DFT results

Compound & System & Theory & Shortest distance from the molecule's O to the surface's Mo [Å] & Shortest distance from the molecule's Mo to an inhibitor's N [Å] & Height of the precursor's Mo above the undisturbed layer's top heavy atom [Å] & Net Bader charge of the adsorbed molecule [e] \\
\hline
bare Mo(110) & MoO2Cl2 adsorbed on a full inhibitor layer of 1,2,4-triazole (bound by triazole → C2H3N3*; 2.6 per nm²), 1.54 nm² cell & r2SCAN+rVV10 & 2.05 & 2.09 & 0.6 & -0.89 \\